{"compound": "CoCO3", "space_group": "R-3c, No. 167", "method": "PBE", "G_VRH [GPa]": 50.39, "aggregate Young's modulus Y (VRH) [GPa]": 132.0, "maximum atom-resolved spin moment [μ_B]": 2.488, "VRH Poisson's ratio": 0.310, "longitudinal wave speed cL in a polycrystal [km s⁻¹]": 6.651}